Calculated properties

* MoPdSi (#216): MACE-MPA-0 (machine-learned potential) formation energy from the elements 0.12 eV atom⁻¹
* GeNiPtSi (#6), -1% biaxial strain parallel to (010): GGA-PBE d_max from Ni to its first coordination shell 2.904 Å, strain along the (010) plane normal 1.177 %